1. YFeCo3B (space group No. 191), O on the B site, substitution level 1/6: DFT-PBEsol substitution energy E_sub 0.2 eV
2. B2 PdAl, Na on the Pd site, substitution level 1/16: SevenNet-0 (machine-learned potential) substitution energy E_sub 2.3 eV
3. Mg3Cd3S5Se (space group Pm), Al substituting for Mg (site 3 of 3), 1 in 6: DFT-HSE06 (remark: doubtful: it includes the strain energy of another functional's geometry) substitution energy E_sub 2.3 eV
4. β-PbO2 (space group No. 136), W on the Pb site, substitution level 1/8: DFT-HSE06 (remark: doubtful: it includes the strain energy of another functional's geometry) substitution energy E_sub -4.9 eV